Simulation summary

Crystal; Space group; Case; Method; Remark; Surface energy [J/m2]
CuSbSe2; P3m1; (0001) surface; r²SCAN+rVV10; may be polar; 0.36